Q: What does transition-state theory on HSE06-D3(BJ)//r²SCAN+rVV10 give for the reaction [C4H10O3Si]H* + Hf(NMe2)4 → [C4H10O3Si]Hf(NMe2)3* + HNMe2 (Hf(NMe2)4 = tetrakis(dimethylamido)hafnium) at a full inhibitor layer of butyltrihydroxysilane (bound by Si(nBu)(OH)3 + OH* → SiC4H11O3* + H2O; 4.2 per nm²), less one molecule per cell, on amorphous HfO2 with 6.7 OH per nm² (1.19 nm² cell, gas at 10 Pa) (remark: not checked against measurements; one patch of a glass that a learned potential made; the reference layer relaxed to a lower form; with estimated vibrations)?
A: The base-10 logarithm of the per-site net rate in s⁻¹ at 150 °C, assuming no competing reactions is 3.8, the base-10 logarithm of the per-site net rate in s⁻¹ at 250 °C, assuming no competing reactions is 2.3 and the base-10 logarithm of the per-site net rate in s⁻¹ at 350 °C, assuming no competing reactions is 1.2.

Task: estimate the rev-vdW-DF2//r²SCAN+rVV10 result for the reaction [C2H5S]* + Ru(EtCp)2 → EtCp* + [C2H5S]Ru(EtCp) (Ru(EtCp)2 = bis(ethylcyclopentadienyl)ruthenium) at a full inhibitor layer of ethanethiol (bound by EtSH → C2H5S* + ½ H2; 5.0 per nm²), less one molecule per cell, on bare TiN(100) (1.78 nm² cell) (remark: not checked against measurements).
Answer: overall reaction energy, separated reactants to separated products 2.63 eV

Q: What does transition-state theory on rev-vdW-DF2//r²SCAN+rVV10 give for MoO2Cl2 adsorbed on a full inhibitor layer of phenol (bound by phenol + OH* → C6H5O* + H2O; 4.1 per nm²), less one molecule per cell, on a-SiO2 (4.1 OH/nm²) (supercell area 1.45 nm², p_gas = 10 Pa) (remark: not checked against measurements; one patch of a glass that a learned potential made; the slab has a lower form; with estimated vibrations)?
A: The log10 of the equilibrium fractional coverage by the intact molecule at 400 °C, ignoring reactions is -10.2.

Q: What does transition-state theory on rev-vdW-DF2//r²SCAN+rVV10 give for the reaction MoOCl4 → MoOCl3* + Cl* on tungsten (110) surface with an ordered (2×1) oxygen adlayer in three-fold hollows at half-monolayer coverage (supercell area 1.13 nm², p_gas = 10 Pa) (remark: this method missed its lab check on sticking probabilities; a structure isn't fully relaxed; includes a rearrangement of the surface; with estimated vibrations)?
A: The base-10 logarithm of the per-site net rate in s⁻¹ at 150 °C, assuming no competing reactions is 4.2, the base-10 logarithm of the per-site net rate in s⁻¹ at 250 °C, assuming no competing reactions is 4.2, the base-10 logarithm of the per-site net rate in s⁻¹ at 350 °C, assuming no competing reactions is 4.1 and the base-10 logarithm of the per-site net rate in s⁻¹ at 450 °C, assuming no competing reactions is 4.1.